Compound & System & Theory & Remark & Result \\
\hline
scission of surface-bound CH$_3$C(C)CH into surface-bound CH$_3$CC and CH on Mo(110) & - & rev-vdW-DF2 & not checked against measurements & reaction energy relative to isolated adsorbed species, without coadsorbate interactions -0.83 eV \\
loss of one I atom from adsorbed SiBr$_2$I to the surface, forming SiBr$_2$* and I*, on Si-terminated Mo$_3$Si(110) & - & rev-vdW-DF2 & not checked against measurements & reaction energy relative to isolated adsorbed species, without coadsorbate interactions 0.02 eV \\
the reaction Ir(MeCp)(cod)* → Ir(cod)* + (MeCp)* on Ir(211) & cod: 1,5-cyclooctadiene & rev-vdW-DF2 & this method puts whole depositions too far uphill & reaction energy relative to isolated adsorbed species, without coadsorbate interactions -1.59 eV \\
Si(100)-(2×1):Cl with one Cl per dimer atom & etch step (*Si)2(*SiCl)Si• + HF(g) → (*Si)2(*SiCl)SiF + H(g) (the dangling bond taking F from HF), 1.18 nm² cell & r2SCAN+rVV10 & not checked against measurements & net energy change from isolated reactants to isolated products 0.20 eV \\
reaction H$_2$* + F* → HF* + H* on W(110) & - & optB88-vdW//rev-vdW-DF2 & not checked against measurements & reaction energy relative to isolated adsorbed species, without coadsorbate interactions 0.65 eV \\
amorphous SiO$_2$ film surface with an areal OH density of 4.1/nm² & reaction O-H* + Ta(NMe2)5 → O-Ta(NMe2)4* + HNMe2 (Ta(NMe2)5 = pentakis(dimethylamido)tantalum), 1.45 nm² cell & HSE06-D3(BJ)//r2SCAN+rVV10 & not checked against measurements; one patch of a glass that a learned potential made; the slab has a lower form & reaction energy to the adsorbed products, relative to the separated reactants -1.89 eV; E(separated products) − E(separated reactants) -1.73 eV; desorption energy of the gaseous by-product 0.16 eV \\
H-transfer step CH$_3$CH$_2$OH(ad) + hfac(ad) → CH$_3$CH$_2$O(ad) + hfacH(ad) on the (111) facet of Rh & Hhfac: hexafluoroacetylacetone (enol), hfac: hexafluoroacetylacetonate & optB88-vdW//rev-vdW-DF2 & not checked against measurements & reaction energy relative to isolated adsorbed species, without coadsorbate interactions -0.14 eV \\
amorphous Al2O3 with 7.2 OH per nm² & reaction O-H* + MoOCl4 → O-MoOCl3* + HCl at a full inhibitor layer of aniline (bound by aniline + OH* → C6H6N* + H2O; 4.5 per nm²), less one molecule per cell,, 1.11 nm² cell & r2SCAN+rVV10 & not checked against measurements; one patch of a glass that a learned potential made; the slab has a lower form & E(separated products) − E(separated reactants) 0.89 eV \\
clean Pt(111) surface & reaction Hf(NMe2)4 → C8H23HfN4* + H* (by C-H scission; Hf(NMe2)4 = tetrakis(dimethylamido)hafnium) at a full inhibitor layer of ethanol (bound by EtOH → C2H5O* + ½ H2; 4.2 per nm²), 1.67 nm² cell & optB88-vdW//r2SCAN+rVV10 & not checked against measurements; the reference layer relaxed to a lower form & reaction energy to the adsorbed products, relative to the separated reactants -1.20 eV \\
the reaction Ti(CH3C(CH3)O)* → Ti* + CH3C(CH3)O* on Al-terminated Al3Ti(110) & - & RPBE//rev-vdW-DF2 & this method puts whole depositions too far uphill & reaction energy relative to isolated adsorbed species, without coadsorbate interactions 1.17 eV \\
*Al(C$_2$H$_5$)$_3$ + *NiCl$_2$ → *Al(C$_2$H$_5$)$_3$Cl + *NiCl on the mixed Al/Ni-terminated NiAl(110) surface & - & r2SCAN+rVV10//rev-vdW-DF2 & this method puts whole depositions too far uphill & reaction energy relative to isolated adsorbed species, without coadsorbate interactions 0.43 eV \\
OSG network (SiCOH) of composition Si$_{22}$C$_{22}$O$_{33}$H$_{66}$ with as many CH3 groups as silicon atoms & reaction Si-O + HCl → Si-Cl + H-O of one molecule with one Si-O bond, at one 1.64 Å bond picked for a low transition state, with the attacked Si bonded to O at 1.61, O at 1.64, O at 1.64 and C at 1.84 Å, and the leaving O to 2 Si at an angle of 127° to the bond & PBE0-D3(BJ) on r2SCAN+rVV10 geometries & the same calculation in r2SCAN+rVV10 missed its lab check on reaction energies; the glass is a bond-switching model & energy change on reaction, starting from the free gas and the gas-free glass (negative when favoured) 0.10 eV \\